{"formula": "PtCo2Pd5", "sg": "Pm", "xc": "EAM (force field)", "remark": "without LO-TO splitting", "highest Γ-point phonon frequency [cm-1]": 244}
{"formula": "TaNb5P6", "sg": "Imm2", "case": "+2.4% biaxial strain in the (010) plane", "xc": "PET-OMAD-S (machine-learned potential)", "atomic volume [A^3/atom]": 16.0}